First-principles data

rhombohedral PbTaZr2LuC3 (#166); r2SCAN; elastic shear modulus 103 GPa; E 254 GPa